Simulation summary

Crystal  Symmetry  Case  Method  Remark  Result
dissociation of adsorbed Ru(CH2CHCCH2) into Ru* and CH2CHCCH2* on Ru(10-15)  -  -  optB88-vdW//rev-vdW-DF2  this method puts whole depositions too far uphill  ΔrE for separately adsorbed species 0.07 eV
pair of neutral S and I atoms in vacuum  -  lowest-energy state found, μ > 0 for I(δ+) polarity  scalar-relativistic r2SCAN  -  dipole moment μ at an interatomic distance of 2 Å 1.31 D; dipole moment μ at an interatomic distance of 2.2 Å 1.24 D
amorphous Zr2Al2O7  -  reaction Al-O + H2O → Al-OH + H-O of one molecule with one Al-O bond, at one 1.81 Å bond picked as typical, with the attacked Al bonded to 5 O, and the leaving O to 1 Al and 2 Zr at angles of 112° and 133° to the bond  rev-vdW-DF2 on r2SCAN+rVV10 geometries  the same calculation in r2SCAN+rVV10 missed its lab check on reaction energies; a learned potential made the glass; other bonds change too; the search is unsure in glasses with a metal; the attacked bond doesn't fully break  reaction energy relative to the gas-phase molecule and the pristine glass (negative = exothermic) 0.82 eV
interstitial fluorine just below the aluminum (111) surface  -  2.0 F atoms/nm², lowest-energy site 2.15–4.3 Å below the surface  rev-vdW-DF2  this method missed its lab check on pure metals  F absorption energy relative to gas-phase HF − ½ H2 (negative = exothermic) 0.10 eV
(100) crystal plane of beta-phase ZrF4, as a surface  -  reaction Zr(OiPr)3* + F* → Zr vacancy + ZrF(OiPr)3(g) at a top Zr atom (originally bonded to 6 F), A = 1.54 nm² per surface cell  RPBE//r2SCAN+rVV10  not checked against measurements; a state may be metastable  energy change on desorption of the etch product -0.48 eV
NbN  P-6m2  interstitial Si  r²SCAN  not checked against measurements  Si defect formation energy (reference: elemental bulk Si) 8.37 eV
the aqueous reaction HF + Y(OH)2(OY(OH)2(H2O))(H2O) → YF(OH)2(H2O) + Y(OH)3(H2O)  -  undissociated molecules at 1 mol/L in pure water, no explicit solvent  r2SCAN-D4/SMD//B3LYP-D4  checked against only a few measurements; the continuum hydrates HF too weakly  ΔG_rxn at 25 °C -26.9 kJ mol⁻¹
wurtzite-type Al0.75Sc0.25N containing Si at 6.25% of cation sites and charge-balancing cation vacancies at 2.08% of cation sites  -  cell relaxed to zero stress, single Al32Sc12Si3N48 SQS, all units switched together via the layered hexagonal phase  r2SCAN+rVV10  not checked against measurements  ferroelectric switching barrier 137.8 meV per formula unit; energy of the polarization-reversed state with respect to the starting state, for a fixed dopant arrangement -0.8 meV per formula unit; ferroelectric polarization Ps along c, half of the total reversal 2P_s 116.7 μC cm⁻²